Calculated properties

With r²SCAN, we obtain for a Zn atom (bonded to 4 O; 3.54 Å from the defect) at an O vacancy (charge 0; the missing O was bonded to 4 In; nearest metals In at 1.7 Å, In at 1.8 Å, In at 2.5 Å, Zn at 2.9 Å and In at 2.9 Å) in amorphous indium-zinc oxide (1:2 In:Zn) (remark: not checked against measurements; a learned potential made the glass; includes a lasting rearrangement of the glass; with the core hole its sign may differ) a Zn 1s XPS binding energy shift (initial-state approximation) referenced to the mean of all Zn sites in the defect-free film of -0.17 eV and a defect-induced initial-state shift in the Zn 1s binding energy of the same atom of -0.04 eV.
Calculations on Bi on Si's site next to C on Si's site in diamond cubic Si (space group Fd-3m) (charge -1, atom: Si with 3 Si at 2.31 to 2.34 Å and 1 Bi at 2.65 Å, 2.7 Å from the defect) with HSE06 ΔSCF on r2SCAN geometries (remark: such values missed their lab check; one k-point can split like atoms by about 0.3 eV; the frozen core may make Si's shifts 10 to 20% too large) yield a change in silicon 2p binding energy from its perfect-crystal value of -0.52 eV.
With ωB97M(2)//PBE0-D3(BJ), we obtain for the gas-phase reaction [Sb(OEt)3]2 → 2 Sb(OEt)3 (remark: not checked against measurements) a ΔH_diss at 298 K of 63.1 kJ mol⁻¹.
With r²SCAN, we obtain for interstitial H in rutile GeO2 (space group P42/mnm) (in the lowest form on its migration path) (remark: not checked against measurements) a V_rel (q = +1, EF = VBM) of 3.1 Å³ and a relaxation volume (charge state +1, electron reservoir at the CBM) of 11.3 Å³.